| formula | system | method | electron affinity χ [eV] |
|---|---|---|---|
| PbI<sub>2</sub> | nanosheet, ε<sub>biax</sub> = +2% in plane | PBEsol | 4.04 |